| crystal | system | method | remark | result |
|---|---|---|---|---|
| NH2 on unpassivated C54-TiSi2(001) | molecular adsorption, coverage 0.64 nm⁻² | RPBE | the thin slab distorts; the surface is metastable, as it has a lower form | shortest bond length between an N atom of the adsorbate and an Ti atom of the surface 2.29 Å |
| W(NtBu)2(NMe2)2 adsorbed on TiN(111), with a full layer of O in the places of the next N | molecular adsorption, coverage 0.68 nm⁻² | vdW-DF2 | an idealized termination; a bond of the surface opens | shortest bond length between an N atom of the adsorbate and an Ti atom of the surface 2.13 Å |
| HNEt2 adsorbed on bare anatase TiO2(101) | molecular adsorption, coverage 0.86 nm⁻² | r²SCAN+rVV10 | - | shortest bond length between an N atom of the adsorbate and an Ti atom of the surface 2.28 Å; largest-magnitude change in C-N bond length on adsorption (signed) 0.042 Å; largest-magnitude change in C-H bond length on adsorption (signed) -0.015 Å |